Simulation summary

- B32 sodium thallide, (001) surface plane, film thickness 9.6 Å: r²SCAN+SOC (remark: doubtful: it includes the strain energy of another functional's geometry) E_surf 0.4 J/m2